Simulation summary

According to LAK on r2SCAN geometries, an In atom (bonded to 5 O and 1 H; to 6 O without the defect; 2.04 Å from the defect) at an O vacancy holding two H (charge +2; as one H on metal and a hydroxyl; the missing O was bonded to 1 In, 1 Ga and 1 Zn; nearest metals Ga at 2.0 Å, In at 2.2 Å, Zn at 2.2 Å, Ga at 3.2 Å and Ga at 3.8 Å) in amorphous In-Ga-Zn-O (In:Ga:Zn = 1:4:1) (remark: such values missed their lab check, which had only other elements; a learned potential made the glass) has a quadrupole coupling C_Q of ¹¹⁵In of -290 MHz.
At the r2SCAN meta-GGA level, an In atom (bonded to 5 O; 2.80 Å from the defect) at interstitial H (charge -1; as a hydroxyl; nearest metals In at 2.6 Å, Ga at 2.7 Å, In at 2.8 Å, Ga at 2.8 Å and In at 2.8 Å) in amorphous In-Ga-Zn oxide (In:Ga:Zn = 2:2:1) (remark: such values missed their lab check, which had only other elements; a learned potential made the glass; metals trap two of the electrons, and in HSE06 such forms are almost never as stable as charge +1; includes a lasting rearrangement of the glass) shows a quadrupole coupling C_Q of ¹¹⁵In of 176 MHz and a field-gradient asymmetry η of 0.84.
At the r2SCAN with semicore states level, an In atom (bonded to 5 O at 2.03 to 2.28 Å) in amorphous InGaZnO$_4$ cooled from the melt at 3 K/ps (undefected host, quenched structure no. 6) (remark: such values missed their lab check, which had only other elements; a learned potential made the glass) shows a quadrupole coupling C_Q of ¹¹⁵In of 75 MHz.
At the r2SCAN meta-GGA level, an In atom (bonded to 6 O; 2.77 Å from the defect) at interstitial H (charge +1; as a hydroxyl; nearest metals In at 2.6 Å, In at 2.6 Å, In at 2.6 Å, In at 2.8 Å and In at 3.2 Å) in amorphous In-Ga oxide (In:Ga = 3:1) (remark: such values missed their lab check, which had only other elements; a learned potential made the glass; includes a lasting rearrangement of the glass; the sign means little, as η is near 1) shows a quadrupole coupling C_Q of ¹¹⁵In of -118 MHz and a field-gradient asymmetry η of 0.94.
According to LAK on r2SCAN geometries, an In atom (bonded to 5 O at 2.04 to 2.26 Å) in In-Ga-O in the amorphous phase (In:Ga at. ratio 1:2) (undefected host, quenched structure no. 3) (remark: such values missed their lab check, which had only other elements; a learned potential made the glass) has a quadrupole coupling C_Q of ¹¹⁵In of -168 MHz.
According to LAK on r2SCAN geometries, an In atom (bonded to 6 O; 2.77 Å from the defect) at an O vacancy holding two H (charge +2; as one H on metal and a hydroxyl; the missing O was bonded to 1 In and 2 Ga; nearest metals Ga at 1.8 Å, Ga at 1.9 Å, In at 2.3 Å, Ga at 3.1 Å and Ga at 3.3 Å) in amorphous In-Ga oxide (In:Ga = 1:5) (remark: such values missed their lab check, which had only other elements; a learned potential made the glass) has a quadrupole coupling C_Q of ¹¹⁵In of 219 MHz.
According to r2SCAN with semicore states, an In atom (bonded to 6 O at 2.04 to 2.35 Å) in In-Zn-O in the amorphous phase (In:Zn at. ratio 2:1) (undefected host, quenched structure no. 6) (remark: such values missed their lab check, which had only other elements; a learned potential made the glass) has a quadrupole coupling C_Q of ¹¹⁵In of -342 MHz.
According to r2SCAN with semicore states, an In atom (bonded to 5 O at 2.06 to 2.30 Å) in amorphous In-Ga-Zn-O (In:Ga:Zn = 2:1:3) (undefected host, quenched structure no. 4) (remark: such values missed their lab check, which had only other elements; a learned potential made the glass) has a quadrupole coupling C_Q of ¹¹⁵In of -286 MHz.
At the HSE06 on r2SCAN geometries level, an In atom (bonded to 4 O; to 5 O without the defect; 2.46 Å from the defect) at an O vacancy (charge +2; the missing O was bonded to 4 In; nearest metals In at 2.3 Å, In at 2.5 Å, In at 2.6 Å, In at 2.9 Å and In at 3.2 Å) in amorphous In-Ga-Zn-O (In:Ga:Zn = 3:2:1) (remark: such values missed their lab check, which had only other elements; a learned potential made the glass) shows a quadrupole coupling C_Q of ¹¹⁵In of -290 MHz.
According to LAK on r2SCAN geometries, an In atom (bonded to 5 O; 2.82 Å from the defect) at interstitial H (charge +1; as a hydroxyl; nearest metals In at 2.6 Å, In at 2.7 Å, In at 2.8 Å, In at 2.9 Å and In at 3.1 Å) in amorphous In-Zn oxide (In:Zn = 5:1) (remark: such values missed their lab check, which had only other elements; a learned potential made the glass) has a quadrupole coupling C_Q of ¹¹⁵In of 235 MHz.
At the HSE06 on r2SCAN geometries level, an In atom (neighbours O at 2.09, 2.12, 2.17 and 2.25 Å; H at 1.79 Å; nearest metal Ga at 2.90 Å; 1.79 Å from the defect) at an O vacancy holding one H (charge -1; as H on metal; the missing O was bonded to 1 In, 2 Ga and 1 Zn; nearest metals Ga at 1.6 Å, Ga at 1.6 Å, Zn at 2.1 Å, In at 2.1 Å and In at 3.7 Å) in amorphous In-Ga-Zn oxide (In:Ga:Zn = 2:1:1) (remark: such values missed their lab check, which had only other elements; a learned potential made the glass; it may ionize in a larger cell; metals trap two of the electrons, and in HSE06 such forms are almost never as stable as charge +1) shows a quadrupole coupling C_Q of ¹¹⁵In of -255 MHz and a field-gradient asymmetry η of 0.88.
According to LAK on r2SCAN geometries, an In atom (bonded to 6 O at 2.09 to 2.39 Å) in In-Ga-O in the amorphous phase (In:Ga at. ratio 2:1) (undefected host, quenched structure no. 7) (remark: such values missed their lab check, which had only other elements; a learned potential made the glass) has a quadrupole coupling C_Q of ¹¹⁵In of 92 MHz.